r²SCAN+rVV10//rev-vdW-DF2 run on elementary step *RuCl₄ + *BH₂ → *RuCl₃ + *BH₂Cl on the Ru(0001) surface (remark: this method puts whole depositions too far uphill) finished: reaction energy for separately adsorbed reactants and products = 0.56 eV
RPBE//rev-vdW-DF2 run on elementary step CH₃C(O)CHCHCHCHCH* + O* → CH₂C(O)CHCHCHCHCH* + OH* on Mo(110) (remark: not checked against measurements) finished: reaction energy for separately adsorbed reactants and products = 0.67 eV